Computed values

When Sr$_{4}$AlRuO$_{8}$ in Cmmm is calculated with HSE, the electronic permittivity is 4.40, the refractive index is 2.10, the birefringence is 0.097, the reflectance below the gap is 0.126 and the electronic polarisability is 23.4 Å³ per formula unit.
We ran r²SCAN on SrGeOS$_{2}$ in P2$_{1}$2$_{1}$2$_{1}$ and found that its powder d is 0.66 pm/V, its largest d with pump and harmonic polarised alike is 0.90 pm/V and its Miller ratio is 0.027 pm/V.
We ran r2SCAN+SOC on electrons in Ca2In2O5 in Ima2 and found that its Seebeck coefficient at 300 K (doping 1e+18 per cm³) is -362 μV/K, its Seebeck coefficient at 300 K (doping 1e+19 per cm³) is -176 μV/K and its Seebeck coefficient at 300 K (doping 1e+20 per cm³) is -51 μV/K.
We ran r2SCAN+SOC on electron transport in ZnBeSe$_{2}$ in Pna2$_{1}$ and found that its highest power factor over relaxation time (300 K) is 20 ×10¹⁰ W/(m K² s), its highest power factor over relaxation time (600 K) is 54 ×10¹⁰ W/(m K² s) and its highest power factor over relaxation time (900 K) is 86 ×10¹⁰ W/(m K² s).